Formula & Case & Method & Optical absorption coefficient α at 193 nm [per μm] & Photovoltaic efficiency limit for an absorber thickness of 500 nm [%] & Independent-particle electronic dielectric constant & Abbe number \\
\hline
CrVO4-type titanium(III) orthophosphate & gap: HSE06, wavelength: 193, thickness: 500 & r²SCAN+U with independent particles and HSE06's gap & 36.11 & 1.0 & 3.29 & 35.4 \\